DFT results

trigonal MgZn3S2Te2 (P3m1, No. 156), (11-20) surface plane, 6.3 Å film
functional: PET-OMAD-S+D3(BJ) (machine-learned potential)
surface energy: 0.6 J/m²

AlIr (R-3m), (11-20) surface, 4.2 Å film
functional: LDA
surface energy: 2.6 J/m²

Al2PAs (R3m), (11-20) surface, 4.0 Å film
functional: SCAN
remark: doubtful: it includes the strain energy of another functional's geometry
surface energy: 0.8 J/m²

hexagonal ordered Mg1.5Zn0.5In (P-62m, No. 189), (010) surface plane, 19.9 Å film
functional: PBE
surface energy: 0.6 J/m²

rhombohedral BiAlO3 (R3c, No. 161), (11-20) surface plane, 10.8 Å film
functional: SevenNet-l3i5 (machine-learned potential)
surface energy: 1.0 J/m²

rock-salt NbC (Fm-3m), (001) surface, 13.4 Å film
functional: r²SCAN
remark: doubtful: it includes the strain energy of another functional's geometry
surface energy: 1.5 J/m²
experiment: NbC (Fm-3m): mean surface energy = 2.35 J/m²

ZrSiSe (P4/nmm), (100) surface, 5.4 Å film
functional: PBEsol
surface energy: 1.8 J/m²

trigonal Si2CGe (P3m1, No. 156), (11-20) surface plane, 5.1 Å film
functional: PBEsol
surface energy: 0.7 J/m²

orthorhombic Al3P2As (Imm2, No. 44), (100) surface plane, 5.9 Å film
functional: PBE+D3(BJ)
remark: doubtful: it includes the strain energy of another functional's geometry
surface energy: 1.2 J/m²

pyrite-type AuSb2, (001) surface plane, 13.3 Å film
functional: PBE+D4
remark: doubtful: it includes the strain energy of another functional's geometry
surface energy: 0.7 J/m²

L21 AuAgZn2, (110) surface plane, 4.4 Å film
functional: r²SCAN+rVV10
remark: doubtful: it includes the strain energy of another functional's geometry
surface energy: 1.1 J/m²

Pt2Si (I4/mmm), (100) surface, 7.9 Å film
functional: PET-OMAD-S (machine-learned potential)
remark: doubtful
surface energy: 1.6 J/m²

IrPtGeSi (Pmc21), (110) surface, 9.3 Å film
functional: r²SCAN+SOC
remark: doubtful: it includes the strain energy of another functional's geometry
surface energy: 1.5 J/m²

monoclinic W2Mo5 (C2/m, No. 12), (001) surface plane, 15.7 Å film
functional: EAM (force field)
surface energy: 2.6 J/m²

TiO2(B) (C2/m), (001) surface, 6.3 Å film
functional: SevenNet-l3i5 (machine-learned potential)
surface energy: 0.4 J/m²
experiment: TiO2 (rutile, P42/mnm): mean surface energy = 2.2 J/m² (calorimetry)

B2 RbI, (110) surface plane, 18.5 Å film
functional: PBEsol
surface energy: 0.1 J/m²